Computed values

cubic ordered Ga0.875Al0.125As [No. 216], point defect Sr_Al, an ordered alloy | DFT-HSE06 | nearest-neighbour Sr–As distance, charge state 0: 2.79 Å | off-center distance of the Sr dopant, charge state 0: 0.82 Å | nearest-neighbour Sr–As distance, charge state -1: 2.85 Å | off-center distance of the Sr dopant, charge state -1: 0.82 Å